We ran r2SCAN on r2SCAN+rVV10 geometries on a surface Hf atom (bonded to 6 O, and to N of the adsorbate; 3.0 Å below the adsorbate-free surface's top heavy atom) beside reacted Zr(NMe2)4 (turned into C8H25N4Zr (with H from the slab, on Hf and O)) on amorphous HfO2 with 6.7 OH per nm² (coverage 0.84 per nm²) (remark: one small patch, and a learned potential made the glass; other products may be lower) and found that its Bader atomic charge q(Hf) in the electronic ground state is 2.65 e and its final-state partial charge on Hf from Bader analysis, including the charge of the core hole is 2.78 e.